HfSn3S3Se5 in P3m1, neutral Se-on-Sn antisite (site 3 of 3), 36-atom cell, from the pure elements | TM (remark: doubtful: it includes the strain energy of another functional's geometry) | formation energy 2.21 eV
Ge5Si9C2 in Pmm2, No. 25, neutral Cu at an interstitial site, 32-atom supercell, referenced to the pure elements | DFT (PBEsol) | formation energy 1.37 eV
HfI4 (hafnium tetraiodide) in P-1, No. 2, neutral H at an interstitial site, supercell of 30 atoms, under hafnium-rich conditions | rVV10 | formation energy 1.73 eV
Be12Mo in I4/mmm, No. 139, neutral Be antisite on the Mo site, supercell of 52 atoms, under molybdenum-rich conditions | MACE-MPA-0 (machine-learned potential) | formation energy 2.97 eV
In4Ga3Sb7 in Imm2, No. 44, neutral Sb vacancy (site 7 of 7), 28-atom supercell, referenced to the pure elements | r²SCAN+D4 (remark: doubtful: it includes the strain energy of another functional's geometry) | formation energy 2.67 eV
Pt4S2Se3Te3 in Pm, No. 6, neutral Pt vacancy (site 2 of 4), 24-atom supercell, referenced to the pure elements | HSE06 hybrid DFT (remark: doubtful: it includes the strain energy of another functional's geometry) | formation energy 2.62 eV
ZrIrAs in Imm2, neutral Zr vacancy (16-fold site), 24-atom cell, from the pure elements | MS0 (remark: doubtful: it includes the strain energy of another functional's geometry) | formation energy 4.41 eV
HfZrO4 (HZO) in I41/amd, No. 141, neutral Zr antisite on the Hf site, 24-atom supercell, referenced to the pure elements | WC (remark: doubtful: it includes the strain energy of another functional's geometry) | formation energy 0.21 eV
LiSrCrF6 in P312, No. 149, neutral F vacancy, 27-atom supercell, referenced to the pure elements | SCAN+rVV10 (remark: doubtful: it includes the strain energy of another functional's geometry) | formation energy 5.67 eV
Ti5Ta3C4 in Cm, neutral C vacancy (next to 1 Ta and 5 Ti), 24-atom cell, from the pure elements | r²SCAN+SOC | formation energy 2.97 eV
Cd3ZnS3Te in P3m1, neutral Zn-on-Te antisite, 32-atom cell, from the pure elements | mBEEF (remark: doubtful: it includes the strain energy of another functional's geometry) | formation energy 2.40 eV
TiNi5Cu2 in I4/mmm, No. 139, neutral Cu vacancy, 32-atom supercell, referenced to the pure elements | DFT-LDA (remark: doubtful: it includes the strain energy of another functional's geometry) | formation energy 1.85 eV
ZrTi4Se10 in P-3m1, No. 164, neutral Se interstitial, 45-atom supercell, referenced to the pure elements | rMS-RPBEl (remark: doubtful: it includes the strain energy of another functional's geometry) | formation energy 2.18 eV
LaAgGa6 in P4/mmm, No. 123, neutral La vacancy, 32-atom supercell, referenced to the pure elements | HSE06 hybrid DFT (remark: doubtful: it includes the strain energy of another functional's geometry) | formation energy 3.91 eV
AgAlSiTe4 in I-4, No. 82, neutral Al antisite on the Si site, 35-atom supercell, referenced to the pure elements | SevenNet-l3i5 (machine-learned potential) | formation energy -0.96 eV
Ba2Mg4Sn3Sb in P-4m2, No. 115, neutral Ar at an interstitial site, 30-atom supercell, referenced to the pure elements | BEEF-vdW (remark: doubtful: it includes the strain energy of another functional's geometry) | formation energy 3.92 eV